[transition-state theory on r2SCAN+rVV10] pristine (100) surface of TiN, dicobalt hexacarbonyl tert-butylacetylene adsorbed on a full inhibitor layer of butanethiol (bound by BuSH → C4H9S* + ½ H2; 5.6 per nm²), 1.78 nm² cell, gas at 10 Pa (remark: not checked against measurements; its electronic state is in doubt; the reference layer relaxed to a lower form; with estimated vibrations): log10 of the equilibrium fractional coverage by the intact molecule, ignoring reactions (250 °C) = -10.2
[optB88-vdW//r2SCAN+rVV10] clean (0001) facet of Ru, reaction 2 PC8H18O3* → P2C16H34O5* + H2O* at a full inhibitor layer of octylphosphonic acid (bound by OctPO3H2 → PC8H18O3* + ½ H2; 5.7 per nm²), 1.57 nm² cell (remark: r2SCAN+rVV10 missed its lab check on layers' densities and losses; the reference surface relaxed to a lower form): activation barrier = 1.69 eV